[PET-OMat-S (machine-learned potential)] BaHfSb2 in R-3m: minimum optical phonon frequency ω_min at the Γ point (imaginary modes negative) = 73.44 cm-1
[LDA] W2Ru3Al3 in P-6m2, on the lattice of W2Ru3Ir3: DOS within ~0.2 eV of E_F = 0.657 states/eV per atom
[LDA (VWN)] In in I4/mmm: DOS within ~0.2 eV of E_F = 0.435 states/eV per atom, average Fermi velocity = 15.23 10⁵ m/s
[LDA] Pd4S in P-421c, uniaxial [110] strain of -1%: DOS within ~0.2 eV of E_F = 0.529 states/eV per atom
[DD-RSH-CAM] Na2HgSnSe4 in I-4: calculated VBM–CBM gap = 2.50 eV
[r2SCAN] Ta3W2N5 in P-6m2: V/N = 10.5 Å³/atom
[PBEsol] Ag3PS4 in Pmn21, (100)-plane biaxial strain: +1%, cell clamped out of plane (remark: doubtful): average ε_∞ = 7.795, n_avg (long-wavelength limit, mean over directions) = 2.792
[HSE06] Cs2TiBr5I in I4mm: V/N = 38.2 Å³/atom